Calculated properties

With DFT (r2SCAN), we obtain for orthorhombic Ga3As2Sb [#44] a volume per atom of 24.7 A^3/atom.
Calculations on the (110) surface of CaYAsS [P4/mmm] (11.4 Å film) with DFT-PBEsol yield an EA of 3.73 eV.
With PBE+D3(BJ), we obtain for a Si substitutional on Ga (Si_Ga) (site 7 of 8) in trigonal ordered GaSe0.625S0.375 [#156] (1 in 24) a ΔE_sub of 1.72 eV.
Calculations on trigonal ordered K5AuAs0.5P1.5 [#156] with revPBE yield an E_mix (ref. K5AuAs2 and K5AuP2, both P63/mmc) of -0.079 meV/atom.